Simulation summary

interstitial Sn atom in fluorinated silicate glass (SiOF) containing 7% F, charge q = +1, E$_{F}$ − E$_{VBM}$ = E$_{g}$/2, mean of the per-cell minimum-energy sites | r2SCAN+rVV10 on r2SCAN geometries (remark: not checked against measurements; the glass is a bond-switching model) | solution energy (against bulk Sn) 1.93 eV | solution energy (against a free Sn atom) -1.46 eV
TiC (#225), Ni substitutional on Ti, element-rich limits at μ$_{i}$ = μ$_{i}$(pure element) or where a vacancy formation energy reaches zero, other compounds neglected | optB86b-vdW on r2SCAN geometries (remark: not checked against measurements) | solution energy (Ti-rich, Ni from bulk Ni) 3.70 eV | solution energy (C-rich, Ni from bulk Ni) 2.83 eV
La atom inserted into amorphous SiOCN containing 11% H, charge q = +1, E$_{F}$ − E$_{VBM}$ = E$_{g}$/2, mean of the per-cell minimum-energy sites | DD-PBE0 on r2SCAN geometries (remark: not checked against measurements; the glass is a bond-switching model) | solution energy (against a free La atom) -6.29 eV
interstitially incorporated Si in amorphous Ta$_{36}$Si$_{14}$N$_{50}$, atom relaxed after insertion at the largest voids, unweighted mean over sites | RPBE on r2SCAN geometries (remark: not checked against measurements; a learned potential made the glass; the glass settled further at some sites) | solution energy (against bulk Si) 0.80 eV
W$_{2}$C (#162), Ni substitutional on C, lowest of the nonequivalent sites, elemental-reference or zero-vacancy-energy bounds for the rich limits, equilibrium with other compounds disregarded | r2SCAN meta-GGA (remark: not checked against measurements) | solution energy (W-rich, Ni from bulk Ni) 3.43 eV | solution energy (C-rich, Ni from bulk Ni) 3.52 eV
AlTi$_{2}$C (#194), H at an interstitial site, preferred site, H chemical potential from H$_{2}$(g) | r2SCAN+rVV10 on rescaled r2SCAN geometries (remark: not checked against measurements) | solution energy (without zero-point energy) -0.36 eV | solution energy (with zero-point energy from r2SCAN) -0.25 eV
interstitially incorporated Ti in amorphous W$_{2}$N, atom relaxed after insertion at the largest voids, unweighted mean over sites | RPBE on r2SCAN geometries (remark: not checked against measurements; a learned potential made the glass; the glass settled further at some sites) | solution energy (against bulk Ti) -1.47 eV
extra Zn atom in amorphous sp²-bonded BN, charge q = +1, E$_{F}$ − E$_{VBM}$ = E$_{g}$/2, mean of the per-cell minimum-energy sites | PBEsol on r2SCAN geometries (remark: not checked against measurements; the glass is a bond-switching model; the glass settled further in some cells) | solution energy (against bulk Zn) 0.93 eV | solution energy (against a free Zn atom) -0.65 eV
amorphous SiBCN with 8 at.% H (Si$_{28}$B$_{24}$N$_{54}$C$_{8}$H$_{10}$ model), one N2 molecule, at the minimum-energy site of one simulation cell, centre 3 Å from the closest atom of the guest-free glass, closest contact N···H = 2.62 Å | r2SCAN on r2SCAN+rVV10 geometries (remark: not checked against measurements; the glass is a bond-switching model; for the intact gas, which may also react with the glass) | solution energy (from the free gas, negative if bound) -0.06 eV
amorphous SiO2 of low density, one triplet O2 molecule, at one cell's lowest site, centred 3.03 Å from the nearest atom of the undisturbed glass, closest contact O to O 3.07 Å | PBE0-D3(BJ) on r2SCAN+rVV10 geometries (remark: not checked against measurements; the glass is a bond-switching model; the search can miss sites where the gas takes an electron or reacts) | solution energy (from the free gas, negative if bound) -0.20 eV
NiSi (Pnma), Al on Ni's site | r2SCAN meta-GGA (remark: not checked against measurements) | solution energy (against bulk Al and bulk Ni) 2.26 eV
a-SiO$_{2}$ with one OH per six Si and one extra Al atom, charge q = +2, E$_{F}$ − E$_{VBM}$ = E$_{g}$/2, mean of the per-cell minimum-energy sites | r2SCAN meta-GGA (remark: not checked against measurements; the glass is a bond-switching model) | solution energy (against bulk Al) 1.98 eV | solution energy (against a free Al atom) -1.61 eV
AlNi (#221), Co substitutional on Al | r2SCAN meta-GGA (remark: not checked against measurements) | solution energy (against bulk Co and bulk Al) 1.52 eV
an extra Li atom in amorphous Al2SiO5, charge +1, Fermi level at mid-gap, mean over cells' lowest sites | PBEsol on r2SCAN geometries (remark: not checked against measurements; a learned potential made the glass) | solution energy (against bulk Li) -2.50 eV | solution energy (against a free Li atom) -4.17 eV
ScAl$_{3}$ (#221), Cl at an interstitial site, preferred site, Cl chemical potential from Cl$_{2}$(g) | PBEsol on rescaled r2SCAN geometries (remark: not checked against measurements) | solution energy (without zero-point energy) 3.15 eV | solution energy (with zero-point energy from r2SCAN) 3.17 eV
a-ZrO$_{2}$, one Ar atom, at the minimum-energy site of one simulation cell, centre 2.11 Å from the closest atom of the guest-free glass, closest contact Ar···O = 2.64 Å | r2SCAN on r2SCAN+rVV10 geometries (remark: not checked against measurements; a learned potential made the glass; bonds of the glass change) | solution energy (from the free gas, negative if bound) 1.46 eV
a-Al$_{2}$SiO$_{5}$, one H2 molecule, at the minimum-energy site of one simulation cell, centre 2.48 Å from the closest atom of the guest-free glass, closest contact H···O = 2.30 Å | rev-vdW-DF2 on r2SCAN+rVV10 geometries (remark: not checked against measurements; a learned potential made the glass; bonds of the glass change; counted from a lower form of the glass) | solution energy (from the free gas, negative if bound) 0.05 eV
W$_{2}$N (#141), Cu substitutional on N | RPBE on r2SCAN geometries (remark: not checked against measurements; the host's order may not be its lowest) | solution energy (against bulk Cu and N2) 4.06 eV
interstitially incorporated Co in amorphous HfO$_{2}$, charge q = +3, E$_{F}$ − E$_{VBM}$ = E$_{g}$/2, mean of the per-cell minimum-energy sites | HSE06 on r2SCAN geometries (remark: not checked against measurements; a learned potential made the glass) | solution energy (against a free Co atom) -2.12 eV
interstitially incorporated Al in amorphous SrTiO$_{3}$, charge q = +3, E$_{F}$ − E$_{VBM}$ = E$_{g}$/2, mean of the per-cell minimum-energy sites | DD-PBE0 on r2SCAN geometries (remark: not checked against measurements; a learned potential made the glass) | solution energy (against a free Al atom) -8.05 eV
AlV$_{2}$C (#194), Ru substitutional on C | PBEsol on r2SCAN geometries (remark: not checked against measurements) | solution energy (against bulk Ru and diamond) 5.80 eV
Ti2N (P42/mnm), W on Ti's site, rich limits set by the pure elements or spontaneous vacancies, ignoring other compounds | PBEsol on r2SCAN geometries (remark: not checked against measurements) | solution energy (Ti-rich, W from bulk W) 1.45 eV | solution energy (N-rich, W from bulk W) -0.76 eV
interstitially incorporated Al in amorphous AlN, charge q = +3, E$_{F}$ − E$_{VBM}$ = E$_{g}$/2, mean of the per-cell minimum-energy sites | HSE06 on r2SCAN geometries (remark: not checked against measurements; a learned potential made the glass) | solution energy (against a free Al atom) -3.96 eV
WSi2 (I4/mmm), Cu on Si's site | RPBE on r2SCAN geometries (remark: not checked against measurements; may not be converged with the cell's size) | solution energy (against bulk Cu and bulk Si) 1.01 eV
an extra Ge atom in fluorosilicate glass (SiOF) with 7% F, charge +2, Fermi level at mid-gap, mean over cells' lowest sites | DD-PBE0 on r2SCAN geometries (remark: not checked against measurements; the glass is a bond-switching model) | solution energy (against a free Ge atom) -0.58 eV
amorphous SiOₓ with x = 1.75 (modelled as Si40O70), one H2 molecule, at one cell's lowest site, centred 3.08 Å from the nearest atom of the undisturbed glass, closest contact H to O 2.73 Å | r2SCAN+rVV10 (remark: not checked against measurements; the glass is a bond-switching model) | solution energy (from the free gas, negative if bound) -0.13 eV | zero-point correction to the solution energy 0.05 eV
an extra Rh atom in amorphous InGaZnO4, charge +3, Fermi level at mid-gap, mean over cells' lowest sites | HSE06 on r2SCAN geometries (remark: not checked against measurements; a learned potential made the glass) | solution energy (against a free Rh atom) -5.87 eV
interstitial Ru solute atom in hydrogenated amorphous silicon carbonitride SiCN:H (21% H), charge q = +3, E$_{F}$ − E$_{VBM}$ = E$_{g}$/2, mean of the per-cell minimum-energy sites | r2SCAN+rVV10 on r2SCAN geometries (remark: not checked against measurements; the glass is a bond-switching model; the guest binds to a flaw of the glass in some cells; the glass settled further in some cells) | solution energy (against bulk Ru) 5.03 eV | solution energy (against a free Ru atom) -1.64 eV
TiB$_{2}$ (#191), Ni substitutional on Ti | optB86b-vdW on r2SCAN geometries (remark: not checked against measurements; may not be converged with the cell's size) | solution energy (against bulk Ni and bulk Ti) 4.58 eV
interstitial Ru in phosphosilicate glass, one P to every eight Si, charge q = +1, E$_{F}$ − E$_{VBM}$ = E$_{g}$/2, mean of the per-cell minimum-energy sites | r2SCAN+rVV10 on r2SCAN geometries (remark: not checked against measurements; the glass is a bond-switching model) | solution energy (against bulk Ru) 4.27 eV | solution energy (against a free Ru atom) -2.40 eV
FSG (SiOF) with 7 at.% F (modeled as Si$_{36}$F$_{8}$O$_{68}$), one NO molecule, at the minimum-energy site of one simulation cell, centre 2.95 Å from the closest atom of the guest-free glass, closest contact N···O = 2.88 Å | rev-vdW-DF2 on r2SCAN+rVV10 geometries (remark: not checked against measurements; the glass is a bond-switching model; the search can miss sites where the gas takes an electron or reacts) | solution energy (from the free gas, negative if bound) -0.26 eV
amorphous HfSiO4, one N2 molecule, at one cell's lowest site, centred 2.97 Å from the nearest atom of the undisturbed glass, closest contact N to Hf 2.65 Å | rev-vdW-DF2 on r2SCAN+rVV10 geometries (remark: not checked against measurements; a learned potential made the glass) | solution energy (from the free gas, negative if bound) -0.28 eV